crystal & symmetry & case & method & calculated least direct gap by G0W0, before the exciton [eV] \\
\hline
Rb$_{2}$Ge$_{2}$O$_{5}$ & R32 & gap: G0W0 & G₀W₀@r2SCAN & 6.47 \\
PtGa$_{6}$Si$_{2}$O$_{9}$ & Fm$\bar{3}$m & gap: G0W0 & G₀W₀@r2SCAN & 3.49 \\
clinopyroxene magnesium metagermanate & C2/c & gap: G0W0 & G₀W₀@r2SCAN & 5.98 \\
Na$_{2}$TiO$_{3}$ & P2$_{1}$/c & gap: G0W0 & G₀W₀@r2SCAN & 6.43 \\
Sr$_{2}$Ca$_{2}$SnSe$_{5}$ & C2 & gap: G0W0 & G₀W₀@r2SCAN & 2.72 \\
dipotassium disilicate & R32 & gap: G0W0 & G₀W₀@r2SCAN & 7.78 \\
Li$_{3}$PO$_{2}$S$_{2}$ & Pca2$_{1}$ & gap: G0W0 & G₀W₀@r2SCAN & 6.33 \\
Cs$_{2}$Zr$_{3}$O$_{7}$ & P$\bar{4}$2$_{1}$m & gap: G0W0 & G₀W₀@r2SCAN & 6.10 \\